diamond-cubic Ge (Fd-3m), interstitial F next to interstitial O, at the measured lattice, charge -1 by DFT (r2SCAN) (remark: such values missed their lab check; one k-point can split like atoms by about 0.3 eV) => initial-state Ge 2p binding-energy shift from the perfect crystal (mean over 2 atoms 3.7 Å from the defect's centre) -0.24 eV, initial-state Ge 2p binding-energy shift from the perfect crystal (mean over 2 atoms 3.8 Å from the defect's centre) -0.23 eV, initial-state Ge 2p binding-energy shift from the perfect crystal (one atom 4.5 Å from the defect's centre) -0.21 eV, initial-state Ge 2p binding-energy shift from the perfect crystal (one atom 4.6 Å from the defect's centre) -0.17 eV, initial-state Ge 2p binding-energy shift from the perfect crystal (one atom 5.3 Å from the defect's centre) -0.36 eV